Computed values

Within r2SCAN+U, TiRuO4 (space group I41md) is found to have an energy of formation of -2.26 eV/atom.